Computed values

When the (210) surface of VCr in Pm-3m is calculated with r²SCAN, the work function is 3.85 eV.